LaAuSb₂ in P4/nmm, tetragonal (r2SCAN structure) was studied in PBEsol + Boltzmann transport with a constant relaxation time (remark: the same calculation in r2SCAN missed its lab check on Hall coefficients for a constant mean free path; without dispersion, so weakly bound layers or chains may lie too far apart; the mean Hall coefficient's sign depends on the scattering that is assumed; so anisotropic that a polycrystal's value can lie far from the mean), where its ordinary weak-field Hall coefficient at 295 K (negative if electron-like) (field along a) equals -11.2 ×10⁻¹⁰ m³/C, its ordinary weak-field Hall coefficient at 295 K (negative if electron-like) (field along c) equals 0.506 ×10⁻¹⁰ m³/C and its ordinary weak-field Hall coefficient at 295 K (negative if electron-like) (averaged over directions) equals -7.27 ×10⁻¹⁰ m³/C.
Within r2SCAN + SOC + Boltzmann transport with a constant mean free path, BiPtSe in P2₁3, cubic (r2SCAN structure) (remark: the same calculation in r2SCAN missed its lab check; the mean Hall coefficient's sign depends on the scattering that is assumed) is found to have an ordinary weak-field Hall coefficient at 295 K (negative if electron-like) of 2.06 ×10⁻¹⁰ m³/C.
Within LAK + Boltzmann transport with a constant relaxation time, MoPt2-type WPt₂ (r2SCAN structure, axes a < b < c) (remark: the same calculation in r2SCAN missed its lab check on Hall coefficients for a constant mean free path; so anisotropic that a polycrystal's value can lie far from the mean) is found to have an ordinary weak-field Hall coefficient at 295 K (negative if electron-like) (field along a) of 5.05 ×10⁻¹⁰ m³/C, an ordinary weak-field Hall coefficient at 295 K (negative if electron-like) (field along b) of 1.01 ×10⁻¹⁰ m³/C, an ordinary weak-field Hall coefficient at 295 K (negative if electron-like) (field along c) of 1.71 ×10⁻¹⁰ m³/C and an ordinary weak-field Hall coefficient at 295 K (negative if electron-like) (averaged over directions) of 2.59 ×10⁻¹⁰ m³/C.
CaAuAl in Pnma, orthorhombic (r2SCAN structure, axes b < a < c) was studied in PBEsol + Boltzmann transport with a constant mean free path (remark: the same calculation in r2SCAN missed its lab check), where its ordinary weak-field Hall coefficient at 295 K (negative if electron-like) (field along a) equals 0.075 ×10⁻¹⁰ m³/C, its ordinary weak-field Hall coefficient at 295 K (negative if electron-like) (field along b) equals -2.33 ×10⁻¹⁰ m³/C, its ordinary weak-field Hall coefficient at 295 K (negative if electron-like) (field along c) equals 0.664 ×10⁻¹⁰ m³/C and its ordinary weak-field Hall coefficient at 295 K (negative if electron-like) (averaged over directions) equals -0.529 ×10⁻¹⁰ m³/C.
half-Heusler NiZnSb (r2SCAN structure) was studied in r2SCAN + Boltzmann transport with a constant mean free path (remark: this method missed its lab check), where its ordinary weak-field Hall coefficient at 295 K (negative if electron-like) equals 1.89 ×10⁻¹⁰ m³/C.
Within r2SCAN + Boltzmann transport with a constant mean free path, TiPtSi in Pnma, orthorhombic (r2SCAN structure, axes b < a < c) (remark: this method missed its lab check; a component's sign depends on the scattering that is assumed) is found to have an ordinary weak-field Hall coefficient at 295 K (negative if electron-like) (field along a) of 4.62 ×10⁻¹⁰ m³/C, an ordinary weak-field Hall coefficient at 295 K (negative if electron-like) (field along b) of 88.2 ×10⁻¹⁰ m³/C, an ordinary weak-field Hall coefficient at 295 K (negative if electron-like) (field along c) of 49.9 ×10⁻¹⁰ m³/C and an ordinary weak-field Hall coefficient at 295 K (negative if electron-like) (averaged over directions) of 47.6 ×10⁻¹⁰ m³/C.
D03 Cu₃Al (r2SCAN structure) was studied in r2SCAN + Boltzmann transport with a constant mean free path (remark: this method missed its lab check; the lattice has imaginary phonons at 295 K in one or more functionals), where its ordinary weak-field Hall coefficient at 295 K (negative if electron-like) equals 0.492 ×10⁻¹⁰ m³/C.
Pt₅Ga₃ in Cmmm, orthorhombic (r2SCAN structure, axes c < a < b) was studied in r2SCAN + Boltzmann transport with a constant relaxation time (remark: this method missed its lab check on Hall coefficients for a constant mean free path; the lattice has imaginary phonons at 295 K in one or more functionals; so anisotropic that a polycrystal's value can lie far from the mean), where its ordinary weak-field Hall coefficient at 295 K (negative if electron-like) (field along a) equals -1.05 ×10⁻¹⁰ m³/C, its ordinary weak-field Hall coefficient at 295 K (negative if electron-like) (field along b) equals -1.91 ×10⁻¹⁰ m³/C, its ordinary weak-field Hall coefficient at 295 K (negative if electron-like) (field along c) equals -0.329 ×10⁻¹⁰ m³/C and its ordinary weak-field Hall coefficient at 295 K (negative if electron-like) (averaged over directions) equals -1.10 ×10⁻¹⁰ m³/C.
Within HSE06 + Boltzmann transport with a constant relaxation time, LuPdGa in Pnma (r2SCAN structure, axes b < a < c) (remark: the same calculation in r2SCAN missed its lab check on Hall coefficients for a constant mean free path; a component's sign depends on the scattering that is assumed; may not be converged; so anisotropic that a polycrystal's value can lie far from the mean) is found to have an ordinary weak-field Hall coefficient at 295 K (negative if electron-like) (field along a) of 3.01 ×10⁻¹⁰ m³/C, an ordinary weak-field Hall coefficient at 295 K (negative if electron-like) (field along b) of 0.251 ×10⁻¹⁰ m³/C, an ordinary weak-field Hall coefficient at 295 K (negative if electron-like) (field along c) of -0.102 ×10⁻¹⁰ m³/C and an ordinary weak-field Hall coefficient at 295 K (negative if electron-like) (averaged over directions) of 1.05 ×10⁻¹⁰ m³/C.
KCu₄Sb₂ in R3̄m, rhombohedral (r2SCAN structure) was studied in r2SCAN + Boltzmann transport with a constant relaxation time (remark: this method missed its lab check on Hall coefficients for a constant mean free path; the mean Hall coefficient's sign depends on the scattering that is assumed; so anisotropic that a polycrystal's value can lie far from the mean; numerically unsure, as it hardly conducts in one direction), where its ordinary weak-field Hall coefficient at 295 K (negative if electron-like) (field along a) equals -5.72 ×10⁻¹⁰ m³/C, its ordinary weak-field Hall coefficient at 295 K (negative if electron-like) (field along c) equals 4.34 ×10⁻¹⁰ m³/C and its ordinary weak-field Hall coefficient at 295 K (negative if electron-like) (averaged over directions) equals -2.37 ×10⁻¹⁰ m³/C.
Within PBEsol + Boltzmann transport with a constant relaxation time, Zr₃AlN in Cmcm, orthorhombic (r2SCAN structure, axes a < c < b) (remark: the same calculation in r2SCAN missed its lab check on Hall coefficients for a constant mean free path; so anisotropic that a polycrystal's value can lie far from the mean) is found to have an ordinary weak-field Hall coefficient at 295 K (negative if electron-like) (field along a) of 7.27 ×10⁻¹⁰ m³/C, an ordinary weak-field Hall coefficient at 295 K (negative if electron-like) (field along b) of 0.597 ×10⁻¹⁰ m³/C, an ordinary weak-field Hall coefficient at 295 K (negative if electron-like) (field along c) of -3.61 ×10⁻¹⁰ m³/C and an ordinary weak-field Hall coefficient at 295 K (negative if electron-like) (averaged over directions) of 1.42 ×10⁻¹⁰ m³/C.
Within r2SCAN + Boltzmann transport with a constant relaxation time, MgCu₄In in F4̄3m, cubic (r2SCAN structure) (remark: this method missed its lab check on Hall coefficients for a constant mean free path; the mean Hall coefficient's sign depends on the scattering that is assumed) is found to have an ordinary weak-field Hall coefficient at 295 K (negative if electron-like) of -0.302 ×10⁻¹⁰ m³/C.
rocksalt ZrN in Fm3̄m, cubic (r2SCAN structure) was studied in LAK + Boltzmann transport with a constant mean free path (remark: the same calculation in r2SCAN missed its lab check), where its ordinary weak-field Hall coefficient at 295 K (negative if electron-like) equals -1.24 ×10⁻¹⁰ m³/C.
Within LAK + Boltzmann transport with a constant mean free path, TaH₂ in Fm3̄m, cubic (r2SCAN structure) (remark: the same calculation in r2SCAN missed its lab check) is found to have an ordinary weak-field Hall coefficient at 295 K (negative if electron-like) of -1.71 ×10⁻¹⁰ m³/C.
Within HSE06 + Boltzmann transport with a constant mean free path, BaGa2H2 in P-3m1 (r2SCAN structure) (remark: the same calculation in r2SCAN missed its lab check; its Fermi surface is small, so slight doping could change this greatly; the mean Hall coefficient's sign depends on the scattering that is assumed) is found to have an ordinary weak-field Hall coefficient at 295 K (negative if electron-like) (field along a) of -216 ×10⁻¹⁰ m³/C, an ordinary weak-field Hall coefficient at 295 K (negative if electron-like) (field along c) of 131 ×10⁻¹⁰ m³/C and an ordinary weak-field Hall coefficient at 295 K (negative if electron-like) (averaged over directions) of -101 ×10⁻¹⁰ m³/C.
Within HSE06 + Boltzmann transport with a constant relaxation time, gamma-TiAl in P4/mmm, tetragonal (r2SCAN structure) (remark: the same calculation in r2SCAN missed its lab check on Hall coefficients for a constant mean free path; a component's sign depends on the scattering that is assumed) is found to have an ordinary weak-field Hall coefficient at 295 K (negative if electron-like) (field along a) of -0.669 ×10⁻¹⁰ m³/C, an ordinary weak-field Hall coefficient at 295 K (negative if electron-like) (field along c) of -0.446 ×10⁻¹⁰ m³/C and an ordinary weak-field Hall coefficient at 295 K (negative if electron-like) (averaged over directions) of -0.594 ×10⁻¹⁰ m³/C.